Calculated properties

r2SCAN meta-GGA predicts that Fe$_{3}$Co$_{4}$Rh (space group P4/mmm, #123) has a wavelength of the reflectance dip of 460 nm and a reflectance at the dip minimum of 53 %.

r2SCAN meta-GGA predicts that ordered TiTa$_{0.8}$Nb$_{0.2}$ (space group C2/m, #12) has a volume of 18 Å³ per atom.

r2SCAN meta-GGA gives pyrite-type SiAs$_{2}$ (space group Pa$\bar{3}$, #205) a second-order elastic constant C$_{11}$ of 142 GPa, a second-order elastic constant C$_{12}$ of 63.7 GPa and a second-order elastic constant C$_{44}$ of 71.7 GPa.

r²SCAN+rVV10 predicts that La4NBrCl4 (space group C2/m) has an occupation n_4p per Br atom of 5.3, a centre of gravity of the occupied Br 4p states with respect to the Fermi energy of -5.20 eV, an occupation n_3p per Cl atom of 5.3 and a centre of gravity of the occupied Cl 3p states with respect to the Fermi energy of -5.77 eV.

r2SCAN meta-GGA predicts that Ca$_{2}$LaRh (space group Pnma, #62) has a Bader partial charge averaged over Ca sites of 1.16 e, a Bader partial charge averaged over La sites of 0.26 e and a Bader partial charge averaged over Rh sites of -2.58 e.

r2SCAN meta-GGA gives LaAgZn2 (space group Cmcm) an average QTAIM atomic volume of La of 22.9 Å³, an average QTAIM atomic volume of Ag of 23.0 Å³ and an average QTAIM atomic volume of Zn of 18.7 Å³.

r2SCAN meta-GGA predicts that V$_{5}$Ga$_{3}$ (space group I$\bar{4}$m2, #119) has a nearest-neighbour bond length d(V–Ga) of 2.59 angstrom and a smallest vanadium–vanadium separation d$_{min}$ of 2.59 angstrom.

r²SCAN+rVV10 gives ZnMnAl4Se8 (space group P-4) a second-order elastic constant C$_{16}$ of 1.3 GPa.

r2SCAN meta-GGA predicts that CsIr(SO4)2 (space group C2/m) has a volume of 15 Å³ per atom.

r2SCAN meta-GGA gives PdSe$_{2}$ (space group Pbcn, #60) an imaginary part of the dielectric constant due to interband transitions at 0.5 eV of 81, an imaginary part of the dielectric constant due to interband transitions at 0.75 eV of 52, an imaginary part of the dielectric constant due to interband transitions at 1 eV of 44, an imaginary part of the dielectric constant due to interband transitions at 1.25 eV of 25, an imaginary part of the dielectric constant due to interband transitions at 1.5 eV of 19 and an imaginary part of the dielectric constant due to interband transitions at 2 eV of 14.

r2SCAN meta-GGA gives U$_{2}$PH$_{2}$Se (space group P$\bar{3}$m1, #164) an unsigned on-site spin magnetic moment (U, w/ SOC) of 1.78 μB.

r²SCAN+U gives Mg$_{2}$CrWO$_{6}$ (space group P1, #1) a formation energy from the elements of -2.5 eV per atom.